Calculated properties

At the r²SCAN+rVV10 level, the 193Ir Mössbauer spectrum of Cs2IrI2Cl4 in I4/mmm shows an Ir isomer shift relative to Ir metal of -1.25 mm/s.
At the r²SCAN+U level, rhombohedral BaNiMo2O8 in R-3, rhombohedral shows an energy above hull (E_hull) of 74 meV atom⁻¹ and a D_calc of 5.03 g/cm³.
According to r2SCAN meta-GGA, hexagonal Hf3Ti2As3 in P6_3/mcm, hexagonal has a ρλ product along the least favorable axis of 24.5 ×10⁻¹⁶ Ω m².
According to r2SCAN meta-GGA, HfMoAl6 in P4/mmm has an average Hf Bader charge of 0.61 e, an average Mo Bader charge of -1.98 e and an average Al Bader charge of 0.23 e.